DFT results

Crystal, Space group, Case, Theory, Remark, max. power factor/τ (T = 300 K) [×10¹⁰ W/(m K² s)], max. power factor/τ (T = 600 K) [×10¹⁰ W/(m K² s)], max. power factor/τ (T = 900 K) [×10¹⁰ W/(m K² s)]
Cd(CH₄N₂S)₂(SCN)₂·2H₂O, P1̄, conduction-band electrons, HSE06 + spin-orbit coupling, -, 14, 19, 18
wurtzite GeSi, P6₃mc, conduction-band electrons, r2SCAN + spin-orbit coupling, "The undoped crystal's own electrons and holes change the coefficient by 10 μV/K or more up to 10¹⁸ per cm³ at 600 K and up to 10¹⁹ at 900 K, and the second set's often at heavier doping and lower temperature too. Those values hang on the gap, and on giving electrons and holes the same relaxation time. r2SCAN usually makes a gap too narrow. HSE06 gives these bands a gap of 0.91 eV", 58, 130, 200